| compound | system | theory | remark | result |
|---|---|---|---|---|
| otherwise H-covered 3C-SiC(001)-2×1 | reaction C2H2(g) → C2H2* (addition to dangling bonds; one C atom bonds to each site) at the two atoms of one dimer (bare Si and bare Si), 1.52 nm² surface cell | rev-vdW-DF2//r²SCAN+rVV10 | not checked against measurements; its electronic state is in doubt; one of the step's bonds has already formed | energy of adsorption before reaction, with negative values for bound states -0.94 eV |
| fluorinated m-HfO₂(1̄11), F areal density 18.3 × 10¹⁴ cm⁻² | ligand transfer F* + GaCl3 → Cl* + GaFCl2, which hands Cl to a top Hf atom (originally bonded to 5 F and 3 O), 1.31 nm² surface cell | HSE06-D3(BJ)//r²SCAN+rVV10 | not checked against measurements; the starting site has a lower form; the surface is metastable, as it has a lower form | energy of adsorption before the reaction step (negative if bound) -1.04 eV |
| amorphous SiO₂ with a surface OH density of 4.1 nm⁻² | etch step (*O)SiF3 + NH3(g) → *OH + SiF3(NH2)(g) (NH3 breaking the last Si-O back bond; once the site has reacted with 2 HF), initial coordination shell of the reacting Si: 3 F at 1.56, 1.57 and 1.57 Å plus 1 O at 1.60 Å, scissile bond 1.60 Å, supercell area 1.45 nm² | HSE06-D3(BJ)//r²SCAN+rVV10 | not checked against measurements; one patch of a glass that a learned potential made; one site of one small amorphous model; the surface is metastable, as it has a lower form | energy change on adsorption of the intact reactant (negative if bound) -0.92 eV; reaction energy from separated reactants to separated products 0.52 eV; final-state energy relative to the separated reactants (products still adsorbed) -0.02 eV; desorption energy of the gas-phase product 0.55 eV |
| H-terminated Ge(001)-(2×1) except at the reaction site | reaction GeCl2(g) → GeCl2* (addition to dangling bonds; the Ge atom bridges the two sites) at the two atoms of one dimer (bare Ge and bare Ge), 2.56 nm² surface cell | HSE06-D3(BJ)//r²SCAN+rVV10 with a ωB97M-V cluster correction | not checked against measurements; one of the step's bonds has already formed | energy of adsorption before reaction, with negative values for bound states -1.23 eV |
| clean Si(001)-2×1 with one Sn atom at the nearest top-layer site of the same type, not bonded to the site | reaction SiH3CH3(g) → SiH2CH3* + H* (dissociative adsorption) at the two atoms of one dimer (bare Si and bare Si), 2.36 nm² surface cell | HSE06-D3(BJ)//r²SCAN+rVV10 | not checked against measurements | energy of adsorption before reaction, with negative values for bound states -0.75 eV; energy of reaction, from isolated reactants to product -2.37 eV |
| bare InP(110) | reaction Mg(C5H5)2(g) → MgC5H5* + C5H5* (dissociative adsorption; MgC5H5 goes to the In atom and C5H5 to the P atom) at two top atoms that surface each other across a trough (bare In and bare P), 1.47 nm² surface cell | HSE06-D3(BJ)//r²SCAN+rVV10 | not checked against measurements | energy of adsorption before reaction, with negative values for bound states -1.34 eV; energy of reaction, from isolated reactants to product -0.19 eV |
| Si(100)-(2×1):Cl with one Cl per dimer atom | etch step (*O)(*Si)(*SiCl)SiCl + HCl(g) → (*Si)(*SiCl)SiCl2···*OH (HCl adding across the Si-O back bond; O inserted in one of its back bonds), 1.18 nm² surface cell | rev-vdW-DF2//r²SCAN+rVV10 | not checked against measurements | energy change on adsorption of the intact reactant (negative if bound) -0.15 eV; ΔE_rxn from isolated reactants to product 0.93 eV; E(product) − E(separated reactants) at the best site found 0.82 eV |
| fluorinated α-Al2O3(0001), with 15.3 F per nm² | ligand transfer F* + Hhfac → hfac* + HF, which hands hfac to a top Al atom (originally bonded to 3 O and 3 F), 1.37 nm² cell | ωB97M-V//r²SCAN+rVV10 | not checked against measurements | energy of adsorption before the reaction step (negative if bound) -0.54 eV; energy change of reaction at infinite separation of reactants and products, using the lowest-energy form of the surface found 1.39 eV |
| bare WC(0001), ending in W | etch step SF6(g) → 3 F (each on 1 W) + SF3 (near the surface, with no covalent bond to it), where the SF3 is held as a cation (SF6 breaking its S-F bond), 0.88 nm² surface cell | r²SCAN+rVV10 | not checked against measurements | energy of adsorption before the reaction step (negative if bound) -0.29 eV; reaction energy referenced to the separated reactants -3.59 eV |
| β-Si₃N₄(0001) surface with 6.0 NH₂/nm² and 6.0 NH/nm² | reaction N-SiH2I* + H → N-SiHI* + H2 (hydrogen abstraction by a radical; following N-H* + SiH2I2 → N-SiH2I* + HI; the grafted Si is bonded to one NH of the surface), 1.50 nm² supercell | r²SCAN+rVV10 | not checked against measurements; no other adsorption site was searched | energy change on reactant adsorption (adsorbed minus separated) -0.10 eV |
| Si₀.₅Ge₀.₅(100)-(2×1) surface, each dimer atom capped by one H | etch step H2O2(g) → H2O (near the surface, with no covalent bond to it) + O (on the site's own Si and its neighbour Ge), with the surface's Si-Ge (the named bond) parted (the first reaction of H2O2 near the Si-Ge dimer bond of (*Ge)(*GeH)(*Si)SiH), site with one Si atom initially bonded to one H (1.49 Å), one Si (2.36 Å) and two Ge (2.40, 2.45 Å), 1.22 nm² surface cell | r²SCAN+rVV10 | not checked against measurements; one random arrangement of the alloy | energy of adsorption before the reaction step (negative if bound) -0.26 eV; reaction energy referenced to the separated reactants -4.78 eV |
| bare alpha-MoO₃(010) | ligand transfer O* + COF2 → O-COF* + F*, which hands F to a top Mo atom (originally bonded to 6 O), 1.29 nm² surface cell | r²SCAN+rVV10 | not checked against measurements; the slab may be too thin | energy of adsorption before the reaction step (negative if bound) -0.31 eV; reaction energy referenced to the separated reactants 0.11 eV; best-site reaction energy, ΔEr, with the separated reactants as the zero of energy -0.14 eV |
| bare hexagonal La2O3(0001) | reaction HfCl4 → HfCl3* + Cl* (dissociative adsorption), 1.20 nm² surface cell | RPBE//r²SCAN+rVV10 | not checked against measurements | energy of adsorption before reaction, with negative values for bound states -0.97 eV; energy of reaction, from isolated reactants to product -0.68 eV; E(product, best site found) − E(separated reactants) -1.12 eV |
| amorphous InGaZnO4 with 6.9 OH per nm² | etch step HF(g) → F (on 1 Ga) + H (on 1 O) (HF splitting its H-F bond, starting over Ga and O), 1.16 nm² cell | ωB97M-V//r²SCAN+rVV10 | not checked against measurements; one patch of a glass that a learned potential made; the surface is metastable, as it has a lower form | energy of adsorption before the reaction step (negative if bound) -0.75 eV; reaction energy referenced to the separated reactants -0.87 eV |
| clean Pd(111) | etch step HF(g) → F (on 3 Pd) + H (on 3 Pd) (HF breaking its H-F bond), 1.05 nm² surface cell | rev-vdW-DF2//r²SCAN+rVV10 | not checked against measurements; its electronic state is in doubt | energy of adsorption before the reaction step (negative if bound) -0.17 eV; reaction energy referenced to the separated reactants 0.01 eV |
| bare RuO2(110) | reaction SiMe3(NMe2) → SiMe3* + NMe2* (dissociative adsorption), 1.18 nm² cell | rev-vdW-DF2//r²SCAN+rVV10 | not checked against measurements; its electronic state is in doubt; r2SCAN+rVV10's magnetism here may be an artefact | energy of adsorption before reaction, with negative values for bound states -1.63 eV; energy of reaction, from isolated reactants to product -2.96 eV |
| clean Ge₀.₈₇₅Sn₀.₁₂₅(001)-(2×1) with ain-plane = a_Ge (ε = −1.9%) | reaction SiH2Cl2(g) → SiHCl2* + H* (dissociative adsorption) at the two atoms of one dimer (bare Ge and bare Ge), 2.56 nm² surface cell | r²SCAN+rVV10 | not checked against measurements; one random arrangement of the alloy | energy of adsorption before reaction, with negative values for bound states -0.41 eV; energy of reaction, from isolated reactants to product -1.65 eV |
| clean Rh(111) | reaction H2O → OH* + H* (dissociative adsorption), 0.99 nm² surface cell | r²SCAN+rVV10 | not checked against measurements; r2SCAN+rVV10's magnetism here may be an artefact | energy of adsorption before reaction, with negative values for bound states -0.63 eV; energy of reaction, from isolated reactants to product -0.69 eV; E(product, best site found) − E(separated reactants) -0.77 eV |
| anatase TiO₂(001) surface hydroxylated with 4.7 singly coordinated (terminal) OH per nm² | reaction OH* + CF3COOH → O2CCF3* + H2O (surface group's replacement), 1.28 nm² surface cell | ωB97M-V//r²SCAN+rVV10 | not checked against measurements | energy of adsorption before reaction, with negative values for bound states -0.85 eV; reaction energy from separated reactants to separated products -0.12 eV; reaction energy at the most stable site found, from separated reactants to separated products -0.14 eV; reaction energy excluding product desorption (separated reactants to adsorbed products) -0.81 eV; desorption energy of the gaseous product 0.70 eV |
| (100) LiF surface | ligand transfer F* + HCl → Cl* + HF, which hands Cl to a top Li atom (originally bonded to 5 F), 1.18 nm² surface cell | HSE06-D3(BJ)//r²SCAN+rVV10 | not checked against measurements | energy of adsorption before the reaction step (negative if bound) -0.38 eV; reaction energy from the separated reactants to the separated products 0.10 eV; E(adsorbed products) − E(separated reactants) -0.27 eV; product desorption energy 0.37 eV |
| SrF2(111) | ligand transfer F* + Al(CH3)3 → CH3* + AlF(CH3)2, which hands CH3 to a top Sr atom (originally bonded to 7 F), 1.29 nm² cell | r²SCAN+rVV10 | not checked against measurements | energy of adsorption before the reaction step (negative if bound) -1.82 eV |
| bare tetragonal SrTiO3(001), TiO2-ended | etch step *TiF + HF(g) → *TiF-F + H (on 1 O) (HF splitting its H-F bond; once the site has reacted with 1 HF), 1.21 nm² cell | ωB97M-V//r²SCAN+rVV10 | not checked against measurements | energy of adsorption before the reaction step (negative if bound) -0.95 eV |
| bare GaAs(110) | reaction Al(CH3)3(g) → Al(CH3)2* + CH3* (dissociative adsorption; Al(CH3)2 goes to the Ga atom and CH3 to the As atom) at two top atoms that surface each other across a trough (bare Ga and bare As), 1.35 nm² surface cell | RPBE//r²SCAN+rVV10 | not checked against measurements | energy of adsorption before reaction, with negative values for bound states 0.01 eV; energy of reaction, from isolated reactants to product 0.96 eV |
| clean Mo(110) | reaction SiH2Cl2 → SiH2Cl* + Cl* (dissociative adsorption), 1.12 nm² surface cell | rev-vdW-DF2//r²SCAN+rVV10 | not checked against measurements | energy of adsorption before reaction, with negative values for bound states -2.57 eV; energy of reaction, from isolated reactants to product -3.51 eV |